Calculated properties

Q: What does DFT-r2SCAN give for orthorhombic Ga6Ru5Mg (112) (Immm)?
A: The surface energy σ is 1.65 J/m2.

Q: What does r2SCAN+rVV10 give for rhombohedral BaCs4I6 (12-32) (R-3c)?
A: The surface energy σ is 0.21 J/m2.

Q: What does DFT-r2SCAN give for hexagonal Al9NiCoRb (21-30) (P-6m2) (treated as non-magnetic)?
A: The surface energy σ is 1.29 J/m2.

Task: estimate the DFT-r2SCAN result for the (100) surface of Zr5Co4Ni (C2/m).
Answer: surface energy σ 1.60 J/m2

Q: What does DFT-r2SCAN give for the (110) surface of La3SnC (Pm-3m) (remark: perhaps lowered by a distortion)?
A: The surface energy σ is 0.83 J/m2.

Q: What does DFT-r2SCAN give for orthorhombic GaZn3AgS5 (041) (C2221)?
A: The surface energy σ is 0.53 J/m2.

Q: What does DFT-r2SCAN give for the (110) surface of CaCu16Cd7Si8S32 (Cm)?
A: The surface energy σ is 0.33 J/m2.

Q: What does DFT-PBEsol give for hexagonal GaZr4C3 (10-10) (P63/mmc)?
A: The surface energy σ is 2.05 J/m2.

Q: What does DFT-r2SCAN give for the (20-21) surface of Li2CaAu3 (P63/mmc)?
A: The surface energy σ is 0.79 J/m2.

Q: What does DFT-r2SCAN give for the (001) surface of Ba4SrSn11O16 (Pm)?
A: The surface energy σ is 0.39 J/m2.

Task: estimate the DFT-r2SCAN result for orthorhombic ordered Mg0.5Hg0.5Se (010) (Pmn21).
Answer: surface energy σ 0.21 J/m2

Q: What does DFT-r2SCAN give for monoclinic Zn3Ba2F10 (40-1) (C2/m)?
A: The surface energy σ is 0.63 J/m2.

Q: What does r2SCAN+rVV10 give for tetragonal Sn2GaNb5 (112) (I4/mcm)?
A: The surface energy σ is 2.23 J/m2.

Q: What does r2SCAN+rVV10 give for cubic BiK3Te3 (210) (P213)?
A: The surface energy σ is 0.33 J/m2.

Q: What does r2SCAN+rVV10 give for tetragonal BiLa4Te3 (100) (I4/mmm)?
A: The surface energy σ is 0.61 J/m2.

Q: What does DFT-r2SCAN give for orthorhombic GaPt3Y4 (111) (Pmm2)?
A: The surface energy σ is 1.13 J/m2.

Task: estimate the r2SCAN+rVV10 result for rhombohedral HgPt8Ca3 (10-14) (R3m).
Answer: surface energy σ 1.69 J/m2

Task: estimate the DFT-r2SCAN result for orthorhombic Cu2Fe3Mn3 (112) (Pmmm).
Answer: surface energy σ 1.86 J/m2

Task: estimate the r2SCAN+rVV10 result for monoclinic SnTe5 (102) (P2/m) (remark: perhaps lowered by a distortion).
Answer: surface energy σ 0.30 J/m2

Q: What does DFT-r2SCAN give for trigonal Nb2Mn2Zn2O9 (01-12) (P-3c1)?
A: The surface energy σ is 0.95 J/m2.

Q: What does DFT-r2SCAN give for cubic Zn3Sc3N (110) (Fd-3m)?
A: The surface energy σ is 1.68 J/m2.

Q: What does DFT-r2SCAN give for triclinic Ga3Sr3N5 (21-2) (P-1)?
A: The surface energy σ is 0.96 J/m2.

Task: estimate the r2SCAN+rVV10 result for the (331) surface of Zn4Se3S (P-43m).
Answer: surface energy σ 0.75 J/m2

Task: estimate the r2SCAN+rVV10 result for monoclinic Ge3SbTe6 (10-1) (P21/m).
Answer: surface energy σ 0.25 J/m2

Task: estimate the DFT-r2SCAN result for orthorhombic Ir2Sm2Ge (112) (Immm).
Answer: surface energy σ 1.16 J/m2

Q: What does DFT-r2SCAN give for triclinic Cu5Pd4Si (10-2) (P-1)?
A: The surface energy σ is 1.51 J/m2.

Q: What does r2SCAN+rVV10 give for monoclinic InHg2CuSe4 (20-1) (Cm)?
A: The surface energy σ is 0.33 J/m2.

Task: estimate the DFT-r2SCAN result for tetragonal Os11Co5 (101) (P4/mmm).
Answer: surface energy σ 2.57 J/m2

Q: What does DFT-r2SCAN give for tetragonal ordered Co3Ge0.5Si0.5 (113) (P4/mmm)?
A: The surface energy σ is 2.06 J/m2.

Q: What does DFT-r2SCAN give for cubic cerium dodecaboride (210) (Fm-3m)?
A: The surface energy σ is 2.91 J/m2.

Q: What does DFT-r2SCAN give for cubic PdNa3 (331) (Fm-3m)?
A: The surface energy σ is 0.34 J/m2.

Q: What does DFT-r2SCAN give for the (11-20) surface of Li3Mg5PbBi3 (R3m)?
A: The surface energy σ is 0.50 J/m2.